Computed values

DFT-r2SCAN run on MnN4NiTi2 (Cmmm) finished: maximum local moment m_max = 3.14 μ_B, net magnetization = 0.00 T, absolute value of the spin polarization at E_F = 0.00 %, min(E_non-FM) − E_FM = -115 meV per magnetic atom
r²SCAN+rVV10 run on Al2CuO6Sb (P6_3/mcm) finished: calculated direct band gap = 1.41 eV
DFT-r2SCAN run on Ba10Mo10O29 (P4/m) finished: average volume per atom = 13.6 A^3/atom
DFT-r2SCAN run on As6Mo2SnSr (P1) finished: ΔH_f = -0.32 eV per atom
r²SCAN+U run on In2Ni2O5 (C2/m) finished: average volume per atom = 11.6 A^3/atom
DFT-r2SCAN run on cubic Cl6Cs2CuSb(111) slab (remark: perhaps lowered by a distortion) finished: E_surf = 0.22 J/m2
r²SCAN+rVV10 run on Rh2S6SiZn (P-31c) finished: magnetic moment per atom = 0.00 μ_B/atom
DFT-r2SCAN run on VCrAl4 (C2) finished: ΔH_f = -0.15 eV per atom
DFT-r2SCAN run on FeN4Sr3Y (P2_1) (remark: the magnetic order is undecided) finished: maximum local moment m_max = 2.00 μ_B, net magnetization = 0.00 T, absolute value of the spin polarization at E_F = 0.00 %, min(E_non-FM) − E_FM = -38 meV per magnetic atom
r²SCAN+U+rVV10 run on BiO5SiTi (P1) finished: theoretical density = 5.67 g/cm^3, formation energy with respect to competing phases = 88 meV per atom, N(E_F) = 0.03 per eV per atom
DFT-r2SCAN run on W4B (C2/m) finished: average volume per atom = 13.9 A^3/atom
r²SCAN+rVV10 run on Al2Te3 (aluminium telluride) (C2/m), nonmagnetic calculation finished: ΔH_f = -0.50 eV per atom; vs experimental value: Al2Te3 (phase not stated): formation enthalpy -78 kcal/mol (298 K, combustion microbomb calorimetry)
DFT-r2SCAN run on HfLaO (Pmma) finished: theoretical density = 9.76 g/cm^3, formation energy with respect to competing phases = 28 meV per atom, cohesive energy (E_coh) = 6.40 eV per atom, N(E_F) = 0.53 per eV per atom
r²SCAN+rVV10 run on Bi2O7W (Cc) finished: calculated direct band gap = 1.11 eV
DFT-r2SCAN run on Ta3N4 (C2/c) finished: theoretical density = 13.79 g/cm^3, formation energy with respect to competing phases = -4 meV per atom, cohesive energy (E_coh) = 7.46 eV per atom, N(E_F) = 0.17 per eV per atom
r²SCAN+U run on CrO5Sr2Y (P4/nmm) finished: calculated E_gap = 1.57 eV